{"compound": "C10H16N2S2", "space_group": "#2", "system": "at 1 GPa", "method": "rVV10", "remark": "doubtful: two programs disagree under rVV10", "mean electron effective mass [electron masses]": 2.39}
{"compound": "Ba2CdO3", "space_group": "#139", "system": "cell parameters taken from Sr2CdO3", "method": "MS2", "remark": "doubtful", "mean electron effective mass [electron masses]": 0.55}
{"compound": "AsBa2BiLi2", "space_group": "#187", "method": "r²SCAN", "remark": "doubtful", "mean electron effective mass [electron masses]": 0.39}
{"compound": "C12H6S6", "space_group": "#15", "system": "cell parameters taken from C12H6Se6", "method": "rVV10", "mean electron effective mass [electron masses]": 2.95}